According to r²SCAN+rVV10, Cs6SCl2 [Pnnm, No. 58] has a nearest neighbours (Cs–S) of 3.36 Å and a nearest neighbours (Cs–Cl) of 3.48 Å.

According to r²SCAN, RhPd2Pt5 [Fmmm, No. 69] has a nearest neighbours (Pt–Pt) of 2.75 Å, a nearest neighbours (Rh–Pd) of 2.76 Å and a nearest neighbours (Rh–Pt) of 2.77 Å.

At the r²SCAN+rVV10 level, Rb2CdU2Se6 [C2/m, No. 12] shows a nearest neighbours (U–Se) of 2.83 Å, a nearest neighbours (Cd–Se) of 2.88 Å and a nearest neighbours (Rb–Se) of 3.41 Å.

At the r²SCAN level, NaCuPO4 [P2_12_12_1, No. 19] shows a nearest neighbours (P–O) of 1.53 Å, a nearest neighbours (Cu–O) of 1.91 Å and a nearest neighbours (Na–O) of 2.42 Å.

According to r²SCAN, ScTa2Ru3 [P4/mmm] has a nearest neighbours (Ta–Ru) of 2.69 Å and a nearest neighbours (Sc–Ru) of 2.80 Å.

At the r²SCAN+rVV10 level, Cs2PdH2 [I4/mmm] shows a nearest neighbours (Pd–H) of 1.69 Å and a nearest neighbours (Cs–H) of 3.07 Å.

At the r²SCAN level, AgGaO2 [R3m] shows a nearest neighbours (Ga–O) of 1.97 Å and a nearest neighbours (Ag–O) of 2.16 Å.

According to r²SCAN+rVV10, Cu5SbCl12 [C2/m, No. 12] has a nearest neighbours (Cu–Cl) of 2.30 Å and a nearest neighbours (Sb–Cl) of 2.61 Å.

According to r²SCAN, BaPdPtGa2 [P4/nmm] has a nearest neighbours (Pd–Ga) of 2.57 Å, a nearest neighbours (Pt–Ga) of 2.60 Å and a nearest neighbours (Ba–Pd) of 3.39 Å.

At the r²SCAN level, Cd2OSe [Pnma, No. 62] shows a nearest neighbours (Cd–O) of 2.15 Å and a nearest neighbours (Cd–Se) of 2.66 Å.

According to r²SCAN+rVV10, Ba2AlBi2 [Ibam] has a nearest neighbours (Al–Bi) of 2.90 Å and a nearest neighbours (Ba–Al) of 3.47 Å.

At the r²SCAN+rVV10 level, Rb3AgMg2Br9 [P-3m1, No. 164] shows a nearest neighbours (Mg–Br) of 2.63 Å, a nearest neighbours (Ag–Br) of 2.71 Å and a nearest neighbours (Rb–Br) of 3.72 Å.

At the r²SCAN level, TiCo5Al4 [P4/mmm, No. 123] shows a nearest neighbours (Co–Al) of 2.46 Å and a nearest neighbours (Ti–Co) of 2.51 Å.

According to r²SCAN, Tm2(CO3)3 [I2_13, No. 199] has a nearest neighbours (C–O) of 1.27 Å and a nearest neighbours (Tm–O) of 2.29 Å.

At the r²SCAN+rVV10 level, C8H16FeN4Na2O4S2 [P2_1/c, No. 14] shows a nearest neighbours (O–H) of 0.98 Å, a nearest neighbours (C–H) of 1.09 Å, a nearest neighbours (C–N) of 1.17 Å, a nearest neighbours (O–S) of 1.49 Å, a nearest neighbours (Fe–C) of 1.89 Å and a nearest neighbours (Na–O) of 2.27 Å.

At the r²SCAN level, Li2Np3PuS6 [C2/m, No. 12] shows a nearest neighbours (Li–S) of 2.63 Å, a nearest neighbours (Np–S) of 2.79 Å and a nearest neighbours (Pu–S) of 2.80 Å.

According to r²SCAN, Mg3Pd2Zn9 [Immm] has a nearest neighbours (Zn–Zn) of 2.47 Å, a nearest neighbours (Pd–Zn) of 2.64 Å, a nearest neighbours (Mg–Zn) of 2.77 Å and a nearest neighbours (Mg–Pd) of 2.86 Å.

According to r²SCAN, ordered YbIn1.5Ga0.5 [P3m1, No. 156] has a nearest neighbours (In–Ga) of 2.84 Å, a nearest neighbours (In–In) of 2.86 Å, a nearest neighbours (Yb–Ga) of 3.09 Å and a nearest neighbours (Yb–In) of 3.16 Å.

According to r²SCAN, RuPd3Pt4 [I4/mmm, No. 139] has a nearest neighbours (Pd–Pt) of 2.74 Å, a nearest neighbours (Ru–Pt) of 2.74 Å and a nearest neighbours (Pd–Pd) of 2.76 Å.

At the r²SCAN level, IrSbSe [P2_1/c, No. 14] shows a nearest neighbours (Ir–Se) of 2.53 Å and a nearest neighbours (Ir–Sb) of 2.59 Å.

According to r²SCAN, Gd2HfO5 [C2/c, No. 15] has a nearest neighbours (Hf–O) of 2.07 Å and a nearest neighbours (Gd–O) of 2.21 Å.

According to r²SCAN, TbErCu2O4 [P-3m1, No. 164] has a nearest neighbours (Cu–O) of 1.81 Å, a nearest neighbours (Er–O) of 2.26 Å and a nearest neighbours (Tb–O) of 2.29 Å.

According to r²SCAN, NiPdAuIn [F-43m] has a nearest neighbours (Ni–Au) of 2.73 Å, a nearest neighbours (Ni–In) of 2.73 Å and a nearest neighbours (Pd–Au) of 2.73 Å.

At the r²SCAN+rVV10 level, Na2USnSe4 [P2/m, No. 10] shows a nearest neighbours (U–Se) of 2.79 Å, a nearest neighbours (Sn–Se) of 2.96 Å and a nearest neighbours (Na–Se) of 2.98 Å.